MACE-MPA-0 (machine-learned potential) predicts that Hf2GaP (hafnium gallium phosphide) (P63/mmc) (remark: without LO-TO splitting) has a highest-frequency Γ mode without LO–TO splitting of 346 1/cm.